low-density amorphous InGaZnO4 (4.75 g/cm³), O atom (bonded to 1 In and 2 Zn; 2.79 Å from the defect) at an O vacancy (charge 0; the missing O was bonded to 2 Ga and 1 Zn; nearest metals Ga at 2.1 Å, Ga at 2.4 Å, Zn at 2.6 Å, In at 3.6 Å and In at 3.6 Å) by LAK on r²SCAN geometries (remark: such values missed their lab check; a learned potential made the glass) => ¹⁷O quadrupolar coupling constant C_Q 4.49 MHz